DFT results

Crystal & System & Method & Remark & Overall reaction energy, separated reactants to separated products [eV] \\
\hline
a-HfO$_{2}$ (6.7 OH/nm²) & reaction O-H* + Mo(NMe2)4 → O-Mo(NMe2)3* + HNMe2 (Mo(NMe2)4 = tetrakis(dimethylamido)molybdenum), 1.19 nm² cell & ωB97M-V//r2SCAN+rVV10 & not checked against measurements; one patch of a glass that a learned potential made & -1.35 \\